DFT results

| compound | space group | system | theory | result |
|---|---|---|---|---|
| Ni₈ZnGe₂ | No. 12 | - | DFT-r2SCAN | ε′(633 nm) -7.8; imaginary part of the dielectric constant at a wavelength of 633 nm 16 |
| Mg4RuIrSn2 | P-6m2 | 119Sn Mössbauer spectrum | DFT-r2SCAN | mean IS (vs. CaSnO₃ or SnO₂) 1.68 mm/s |
| CoMnAsO₆ | No. 15 | - | r²SCAN+U | Vzz at the Co nucleus 18.5 ×10²¹ V/m²; EFG asymmetry (Co) 0.16; abs(CQ) for Co 187 MHz; highest Co NQR frequency 40.0 MHz; Vzz at the Mn nucleus 0.98 ×10²¹ V/m²; EFG asymmetry (Mn) 0.53 |
| Ti₃CuZn₁₂ | No. 123 | - | DFT-r2SCAN | avg. Bader charge (Ti) 1.24 e; avg. Bader charge (Cu) -0.21 e; avg. Bader charge (Zn) -0.29 e |